Simulation summary

r²SCAN+rVV10 with HSE06 band edges gives pyrite CoS2(100) deposited on tetragonal MgAs4(101) (remark: this method failed a lab check: a barrier's change between two metals on one substrate) an electron barrier of 0.98 eV and a hole barrier of 0.42 eV.
DFT-HSE06 gives SiO2/Si(001) graded interface with Ga substituted for Si (1.69×10¹⁴ per cm²) (remark: energies inside the insulator are largely the cost of charging the slab; an idealized interface; this method failed its lab check) an energy relative to the main interface site (in place of Si, in the interior of Si) of 0.13 eV and an energy relative to the main interface site (in place of Si, in the third atomic layer of Si) of 0.00 eV.
r²SCAN+rVV10 with HSE06 band edges predicts that Pmn21 Te2SO7(010) on F-43m BAs(110) has a valence offset (film less substrate) of -1.94 eV and a conduction offset (film less substrate) of 1.13 eV.
DFT-HSE06 predicts that substitutional Sc on the Co site at the CoSi2(001)/Si(001) interface with a half-filled Co layer (1.69×10¹⁴ per cm²) (remark: another sort of site lies lower; a lone dopant may differ; an idealized interface; the same calculation in r2SCAN failed its lab check) has an electron barrier of 0.29 eV and a hole barrier of 0.87 eV.
DFT-r2SCAN gives C54-TiSi2(111) contact on Si(001) with N_Si at the interface (1.12×10¹⁴ per cm²) (remark: another sort of site lies lower; an idealized interface; this method failed its lab check) a shift of the electron barrier (doped less clean) of 0.08 eV.
r²SCAN with HSE06 band edges predicts that the AlN(0001)–TiCu2Al interface (remark: this method failed its lab check) has an electron barrier of 2.02 eV and a hole barrier of 3.59 eV.
r²SCAN+rVV10 gives tetragonal InGaSb2(100) [zincblende (110)]/tetragonal Ga2AsP(112) [zincblende (110)] a work of separation of 0.74 J/m², a shortest distance across of 2.41 Å and an interface dipole of -0.36 eV.
HSE06+SOC predicts that the Al0.3125In0.6875As–Al0.1875Ga0.8125As0.375Sb0.625 heterointerface, strained to InAs (001) has a hole barrier from the first layer into the second of -0.480 eV and a computed first layer's gap of 0.749 eV.
DFT-HSE06 gives the C-on-N substitutional defect at the interface of Al0.25Ga0.75N on (0001)-oriented GaN (2.85×10¹⁴ per cm²) an energy relative to the main interface site (in place of N, in the interior of GaN) of 0.01 eV, an energy relative to the main interface site (in place of N, in the fourth atomic layer of GaN) of 0.00 eV, an energy relative to the main interface site (in place of N, in the second atomic layer of GaN) of 0.01 eV and an energy relative to the main interface site (in place of N, in the interior of Al0.25Ga0.75N) of 0.32 eV.
DFT-r2SCAN gives SiO2/Si(001) graded interface with Sb substituted for Si (1.69×10¹⁴ per cm²) (remark: a nearly equal site gives another shift; energies inside the oxide are probably several eV too high; an idealized interface; this method failed its lab check) an energy relative to the main interface site (in place of Si, in the interior of Si) of -0.06 eV, an energy relative to the main interface site (in place of Si, in the sixth atomic layer of Si) of 0.00 eV, an energy relative to the main interface site (in place of Si, in the third atomic layer of Si) of 0.00 eV, an energy relative to the main interface site (in place of Si, in the first atomic layer of Si) of 1.10 eV, an energy relative to the main interface site (in place of Si, in the second atomic layer of Si) of 0.01 eV and an energy relative to the main interface site (in place of Si, in the interior of SiO2) of 5.46 eV.
r²SCAN+rVV10 gives P-3m1 Nd2O3(0001) on F-43m GaAs(111)B a work of separation of 1.10 J/m², a shortest distance across of 1.81 Å and an interface dipole of -0.95 eV.
r²SCAN+rVV10 with HSE06 band edges predicts that hexagonal CdSe(10-10) deposited on monoclinic Y2SiO5(10-1) has a valence offset (film less substrate) of 2.41 eV and a conduction offset (film less substrate) of -2.69 eV.
r²SCAN with hybrid band edges gives amorphous Al0.8Y0.2O1.5/GaAs (remark: a learned potential made the glass; this method failed its lab check) an electron barrier of 2.102 eV and a hole barrier of 3.559 eV.
r²SCAN+rVV10 predicts that orthorhombic Sb2S3(100)/monoclinic HfSe3(001) has a work of separation of 0.26 J/m², a shortest distance across of 3.60 Å and an interface dipole of 0.08 eV.
r²SCAN+rVV10 gives P63/mcm Zr5Si3(10-10) on P63/mmc WSe2(0001) (remark: this method failed a lab check: work of separation) a work of separation of 1.34 J/m².
r²SCAN+rVV10 gives B1 MgO(100)/orthorhombic Cu2ZnSiS4(010) a work of separation of 0.35 J/m², a shortest distance across of 2.82 Å and an interface dipole of -0.20 eV.
r²SCAN+rVV10 predicts that P6/mmm BaAg5(0001) on P-4m2 Ga2AsP(100) [zincblende (110)] (remark: this method failed a lab check: work of separation) has a work of separation of 1.25 J/m².
r²SCAN+rVV10 with HSE06 band edges gives SiC(111)B (F-43m) deposited on cubic BP(111)A, coincidence cell 3 (remark: not checked against measurements) a valence offset (film less substrate) of -1.84 eV and a conduction offset (film less substrate) of -1.57 eV.
r²SCAN with HSE06 band edges predicts that Ni2Si on Si(111), with segregated Pt (remark: this method failed its lab check) has an electron barrier of 0.36 eV and a hole barrier of 0.76 eV.
r²SCAN+rVV10 with HSE06 band edges gives cubic Si(110) deposited on cubic Ge(110), coincidence cell 3 a valence offset (film less substrate) of -0.96 eV. Measurements on the interface of Ge with Si find a valence band offset of 0.78 eV (Ge's edge is the higher, unstrained, derived from SiGe alloys assuming core levels as reference, spatially resolved EELS).
r²SCAN+rVV10 gives B1 HoS(100)/orthorhombic SrBi2Ta2O9(100) a shortest distance across of 2.14 Å and an interface dipole of -3.73 eV.
r²SCAN+rVV10 predicts that K(110) deposited on SrMoO4(112) (scheelite structure) (remark: this method failed its lab check) has a work of separation of 0.59 J/m², a work of adhesion (at most twice the metal's surface energy) of 0.26 J/m² and a contact angle of 0 degrees.
r²SCAN+rVV10 with HSE06 band edges gives zircon-type CaCrO4(110) deposited on cubic SrSe(100) a valence offset (film less substrate) of -3.01 eV and a conduction offset (film less substrate) of -2.39 eV.
DFT-r2SCAN gives NiSi2(001) contact to Si(001) with boron substituted for silicon at the interface (0.84×10¹⁴ per cm²) (remark: a nearly equal site gives another shift; the reference site may not be converged; an idealized interface; this method failed its lab check) a segregation energy (from the interior of Si) of -0.54 eV and a segregation energy (from the interior of NiSi2) of -1.13 eV.